First-principles data

CuI2O6 (space group P2_1/m, No. 11), neutral Cu-site vacancy (V_Cu), 36 atoms per supercell | HSE06+D3(BJ) (remark: doubtful) | calculated largest spacing between adjacent energy levels near the Fermi level 1.834 eV
Pb3Cd3S5Se (space group P1, No. 1) | DFT-HSE06 | calculated largest spacing between adjacent energy levels near the Fermi level 1.550 eV | calculated gap between the highest occupied and lowest unoccupied levels 1.550 eV
H2CuFe2As2O10 (space group P-1, No. 2), Sb substituting for As (Sb_As), 1 out of 4 | WC (remark: not the ground state; doubtful) | calculated largest spacing between adjacent energy levels near the Fermi level 0.616 eV | calculated gap between the highest occupied and lowest unoccupied levels 0.616 eV
calcium stannate (CaSnO3) (space group P2_1/c, No. 14), neutral O-site vacancy (V_O) (next to 2 Ca and 2 Sn), 40 atoms per supercell | DD-r²SCANH | calculated largest spacing between adjacent energy levels near the Fermi level 3.633 eV | calculated gap between the highest occupied and lowest unoccupied levels 3.633 eV [lab value: undoped CaSnO3 (orthorhombic perovskite): band gap 4.4 eV]